Calculated properties

Au1 Pd1 Sn2 (P-3m1, no. 164), +2% uniaxial strain along [0001], other dimensions held | PBE | average DOS within approximately ±0.2 eV of the Fermi level 0.363 states/eV per atom | mean Fermi velocity ⟨v_F⟩ 9.325 10⁵ m/s | ΔE vs. the undeformed cell 3.193 meV per atom | applied uniaxial stress (σ > 0 for tension) 2.592 GPa
Sn2Ge5Si (P3m1) | PBE | average DOS within approximately ±0.2 eV of the Fermi level 0.086 states/eV per atom
P4 Ta3 V1 (Pmm2, no. 25) | r2SCAN | average DOS within approximately ±0.2 eV of the Fermi level 0.178 states/eV per atom
Ir3 La1 Si2 (P6/mmm, no. 191), at 2.5 GPa | LDA | average DOS within approximately ±0.2 eV of the Fermi level 0.245 states/eV per atom
ZrCuHg2 (F-43m), +3% biaxial strain in the (001) plane | PBE | average DOS within approximately ±0.2 eV of the Fermi level 0.442 states/eV per atom | mean Fermi velocity ⟨v_F⟩ 5.211 10⁵ m/s | ΔE vs. the undeformed cell 5.112 meV per atom | average in-plane stress (tensile positive) 1.737 GPa
Ge1 N2 Zr1 (P-6m2, no. 187) | WC (remark: doubtful) | average DOS within approximately ±0.2 eV of the Fermi level 0.275 states/eV per atom
Al1 Co1 Cu1 (Imma, no. 74), at 12 GPa | revPBE | average DOS within approximately ±0.2 eV of the Fermi level 0.546 states/eV per atom | electron spin polarization in an energy window around E_F -29.76 % | largest atomic spin magnetic moment 0.903 Bohr magnetons
Cu3Au-type PdAu3 | SCAN | average DOS within approximately ±0.2 eV of the Fermi level 0.349 states/eV per atom | mean Fermi velocity ⟨v_F⟩ 9.088 10⁵ m/s
Co1 Nb1 Ru5 Ta1 (Pmm2, no. 25) | AM05 | average DOS within approximately ±0.2 eV of the Fermi level 1.100 states/eV per atom | largest atomic spin magnetic moment 0.000 Bohr magnetons
TiNi3Al2 (P-3m1) | r2SCAN | average DOS within approximately ±0.2 eV of the Fermi level 0.340 states/eV per atom
La1 Zn2 (P6/mmm, no. 191), +0.75% shear strain between [1-100] and [0001] | PBEsol | average DOS within approximately ±0.2 eV of the Fermi level 0.825 states/eV per atom | mean Fermi velocity ⟨v_F⟩ 4.038 10⁵ m/s | ΔE vs. the undeformed cell 0.079 meV per atom | shear stress σ_s 0.166 GPa
hexagonal FeSe (P63/mmc), -0.75% biaxial strain in the (0001) plane | LDA | average DOS within approximately ±0.2 eV of the Fermi level 1.208 states/eV per atom | mean Fermi velocity ⟨v_F⟩ 2.678 10⁵ m/s | electron spin polarization in an energy window around E_F -44.08 % | largest atomic spin magnetic moment 2.012 Bohr magnetons
C1 Nb1 Si1 Zr1 (R3m, no. 160) | PBEsol | average DOS within approximately ±0.2 eV of the Fermi level 0.673 states/eV per atom | mean Fermi velocity ⟨v_F⟩ 3.605 10⁵ m/s
Mo1 Pt1 S4, nanosheet | LDA | average DOS within approximately ±0.2 eV of the Fermi level 0.789 states/eV per atom
Li2NbOsO6 (R3) | SCAN | average DOS within approximately ±0.2 eV of the Fermi level 0.591 states/eV per atom
FeCo2Sn3 (Cmmm), -1% uniaxial strain along [100] | PBE | average DOS within approximately ±0.2 eV of the Fermi level 0.979 states/eV per atom | electron spin polarization in an energy window around E_F -59.83 % | largest atomic spin magnetic moment 1.410 Bohr magnetons
N2 Nb1 Ti1 (P4/mmm, no. 123), -1.6% biaxial strain in the (001) plane | WC | average DOS within approximately ±0.2 eV of the Fermi level 0.450 states/eV per atom | mean Fermi velocity ⟨v_F⟩ 7.861 10⁵ m/s | ΔE vs. the undeformed cell 12.20 meV per atom | average in-plane stress (tensile positive) -12.59 GPa
Br1 Ni2 P1 (R3m, no. 160) | LDA | average DOS within approximately ±0.2 eV of the Fermi level 1.072 states/eV per atom | mean Fermi velocity ⟨v_F⟩ 2.714 10⁵ m/s | electron spin polarization in an energy window around E_F -16.56 % | largest atomic spin magnetic moment 0.194 Bohr magnetons
Bi1 Ga1 Ni2 (Pmn21, no. 31), +0.8% biaxial strain in the (001) plane | PBE | average DOS within approximately ±0.2 eV of the Fermi level 0.593 states/eV per atom | ΔE vs. the undeformed cell 0.585 meV per atom | average in-plane stress (tensile positive) 0.837 GPa
Al1 Ni2 (P-3m1, no. 164) | vdW-DF | average DOS within approximately ±0.2 eV of the Fermi level 0.562 states/eV per atom
Co3 Ge2 Si1 Ti3 (P-62m, no. 189), +1% biaxial strain in the (0001) plane | SCAN (remark: doubtful: the average over energy may be far from the value at the Fermi level itself, and can even change the other way) | average DOS within approximately ±0.2 eV of the Fermi level 0.529 states/eV per atom
Ge1 N2 Zn1 (P-6m2, no. 187), on the lattice of ZnSiN2 | optB88-vdW | average DOS within approximately ±0.2 eV of the Fermi level 0.279 states/eV per atom | mean Fermi velocity ⟨v_F⟩ 4.086 10⁵ m/s
Al1 Cu1 Ru2 (Pmn21, no. 31), +4.5% biaxial strain in the (001) plane | PBE | average DOS within approximately ±0.2 eV of the Fermi level 0.948 states/eV per atom
InBNSb (R3m), -1.5% uniaxial strain along [11-20] | PBE+D4 | average DOS within approximately ±0.2 eV of the Fermi level 0.122 states/eV per atom